Computed values

rigid-ion Morse (force field) gives Mg2O3Zn in #164 (-3% uniaxial strain along [0001]) a lowest optical phonon at the zone centre (negative if imaginary) of 167.9 cm⁻¹. rVV10 gives vanadium(III) oxychloride in #59 (+2.25% biaxial strain in the (001) plane, other dimensions held) a lowest optical phonon at the zone centre (negative if imaginary) of -177.2 cm⁻¹. PBE predicts that cubic perovskite barium zirconate (remark: doubtful) has a lowest optical phonon at the zone centre (negative if imaginary) of 97.22 cm⁻¹. MACE-MPA-0 (machine-learned potential) gives spinel O4V3 a lowest optical phonon at the zone centre (negative if imaginary) of -62.07 cm⁻¹. PBEsol gives ordered Si0.5Sn0.5O2 in #115 a lowest optical phonon at the zone centre (negative if imaginary) of 88.11 cm⁻¹, a mean electronic relative permittivity of 4.681 and a long-wavelength refractive index (mean over directions) of 2.164. MACE-MPA-0 (machine-learned potential) gives LaAgOSe in P3m1 (remark: doubtful) a lowest optical phonon at the zone centre (negative if imaginary) of 21.55 cm⁻¹. PET-OMat-S (machine-learned potential) predicts that RuNi3GeSi3 in Pm has a lowest optical phonon at the zone centre (negative if imaginary) of 123.8 cm⁻¹. PET-MAD-S 1.6 (machine-learned potential) predicts that MoW2 in #164 (+0.75% biaxial strain in the (0001) plane) has a lowest optical phonon at the zone centre (negative if imaginary) of 156.4 cm⁻¹. PBEsol predicts that CdMgO4Zn2 in #38 has a lowest optical phonon at the zone centre (negative if imaginary) of 40.98 cm⁻¹. CHGNet 0.3.0+D3(BJ) (machine-learned potential) predicts that YNiBi in F-43m (on the lattice of YPtBi) has a lowest optical phonon at the zone centre (negative if imaginary) of 70.95 cm⁻¹. GFN1-xTB (tight binding) gives ordered Ge0.25Si0.75 in #156 a lowest optical phonon at the zone centre (negative if imaginary) of 77.13 cm⁻¹. MACE-MPA-0 (machine-learned potential) gives AuCu3O2 in #166 a lowest optical phonon at the zone centre (negative if imaginary) of 48.30 cm⁻¹. PET-OMAD-S (machine-learned potential) gives indium monoselenide in #140 a lowest optical phonon at the zone centre (negative if imaginary) of -30.93 cm⁻¹. non-SCC DFTB (tight binding) gives α-quartz SiO2 in P3121 (-0.5% biaxial strain in the (0001) plane) a lowest optical phonon at the zone centre (negative if imaginary) of 113.3 cm⁻¹. EAM (force field) predicts that B11 AgTi in #129 (-1.5% uniaxial strain along [100]) has a lowest optical phonon at the zone centre (negative if imaginary) of 82.44 cm⁻¹. MACE-MPA-0 (machine-learned potential) predicts that ScGaN2 in P4/mmm has a lowest optical phonon at the zone centre (negative if imaginary) of -46.73 cm⁻¹. AM05 gives MgSc2C2 in P-6m2 a lowest optical phonon at the zone centre (negative if imaginary) of 109.0 cm⁻¹. PBE predicts that an isolated sheet of O6ReW (+1.2% biaxial strain in its plane) has a lowest optical phonon at the zone centre (negative if imaginary) of 47.36 cm⁻¹. PBE predicts that an isolated sheet of hafnium diselenide (+0.8% biaxial strain in its plane) has a lowest optical phonon at the zone centre (negative if imaginary) of 89.95 cm⁻¹. rVV10 predicts that WMoSTe3 in P3m1 (-1.2% uniaxial strain along [1-100]) has a lowest optical phonon at the zone centre (negative if imaginary) of 23.17 cm⁻¹. MACE-MPA-0 (machine-learned potential) gives C4Ta2TiV in #10 a lowest optical phonon at the zone centre (negative if imaginary) of 104.5 cm⁻¹. PBE predicts that CsCl-type cesium iodide (-1.2% biaxial strain in the (110) plane) has a lowest optical phonon at the zone centre (negative if imaginary) of 45.06 cm⁻¹, a mean electronic relative permittivity of 3.227 and a long-wavelength refractive index (mean over directions) of 1.796. When CsI (Pm-3m) is measured, the refractive index is 1.788 (undoped). When unstrained CsI (Pm-3m) is measured, the electronic permittivity is 3.04 (infrared optical spectra). PBE predicts that Ba2ISb in #123 (+2.4% biaxial strain in the (001) plane, other dimensions held) has a lowest optical phonon at the zone centre (negative if imaginary) of 34.61 cm⁻¹. PBE predicts that cubic titanium disulfide in #227 (at 6 GPa) has a lowest optical phonon at the zone centre (negative if imaginary) of 98.41 cm⁻¹.